Calculated properties

formula, case, method, remark, harmonic wavenumber [cm-1], harmonic wavenumber with D in place of H [cm-1]
"SiO2 (amorphous, surface OH: 4.1 nm⁻²)", "band of the Si-O stretch of O bonded to Hf and Si (mixed with the Si-O stretch of OH bonded to Si; the higher in wavenumber of 2 such; one mode per cell) at the reacting site after the step O-H* + O-Hf(C5H5)(NMe2)2* → (O)2Hf(C5H5)(NMe2)* + HNMe2 (earlier: HfCp(NMe2)3 binds at O-H and loses NMe2 as HNMe2), A_cell = 1.5 nm²", r²SCAN+rVV10, "such values missed their lab check in r2SCAN+rVV10; one small patch, and a learned potential made the glass; the product may have lower forms", 1020, 1019